Simulation summary

1. AlBP2 (R3m): GW (G0W0 from PBE) calculated Eg 1.18 eV